First-principles data

Co₃B(100) slab (#62), 5.1 Å thin film by r²SCAN -> surface energy 2.86 J/m²
RhBiS₂ (#166), manganese dopant on a rhodium site, Mn doping level: 25% by OFR2 -> density of states within about 0.4 eV of the Fermi level 0.272 states/eV per atom, spin polarisation near the Fermi level 28.97 %, largest spin moment on one atom 3.479 μB
Au₃AgSn₃(0001) slab (#148), 11.5 Å thin film by LDA (remark: doubtful) -> density of states within about 0.2 eV of the Fermi level 0.342 states/eV per atom
MnSnSb₂O₈(010) slab (#65), 6.8 Å thin film by LDA (remark: not the ground state; doubtful) -> work function 6.20 eV
La₃NPBi(010) slab (#11), 8.6 Å thin film by HSE06 -> theoretical smallest direct gap 1.063 eV
Ca₂CuO₃ (#71), selenium dopant on a copper site, 1/5 substitution by GGA-PBEsol -> density of states within about 0.4 eV of the Fermi level 0.118 states/eV per atom
stannite Cu2CdSiTe4 (I-42m), Zn substituting for Cd, 1 in 4 by r²SCAN -> lattice constant a 6.133 Å, lattice constant c 11.79 Å, mean distance from the doped site to its 4 nearest neighbours 2.713 Å, change in volume per atom -1.367 %
CsYMnBr₆(112̄0) slab (#149), 7.0 Å thin film by r²SCAN+rVV10 -> largest spin moment on one atom 4.468 μB
CoRuCuAl₃ (#139) by r²SCAN -> energy of formation -0.55 eV per atom
HfAgZn (P-6m2), (11-20) surface, 11.3 Å film by LDA (remark: doubtful: it includes the strain energy of another functional's geometry) -> surface energy 2.13 J/m²
Mo₃S₂Se₄ (#8), two-dimensional crystal, 2-layer stack by r²SCAN -> mean electron mass 0.50 electron masses
Fe₅GaP (#123), nickel dopant on an iron site (12-fold site), 1/20 substitution by GGA-PBEsol -> density of states within about 0.4 eV of the Fermi level 0.836 states/eV per atom, spin polarisation near the Fermi level -61.90 %, net spin moment of the cell 37.61 μB, largest spin moment on one atom 2.356 μB
Cu₃Si (#12), neutral carbon interstitial defect, Cu-rich case, periodic cell with 32 atoms by MACE-MPA-0 (machine-learned potential) -> defect formation energy 2.55 eV
La₃Cu (#62) by r²SCAN -> lattice constant a 7.149 Å, lattice constant b 10.48 Å, lattice constant c 6.724 Å
B2 NiMn (Pm-3m), Hf substituting for Ni, 1 in 16 by r²SCAN+rVV10 (remark: doubtful: it includes the strain energy of another functional's geometry) -> substitution energy 1.61 eV
Mg₂Ac₄Ni₂O₁₁N (#123), mid pair by HSE06 -> theoretical widest gap near the Fermi level 0.350 eV, net spin moment of the cell 2 μB, largest spin moment on one atom 0.643 μB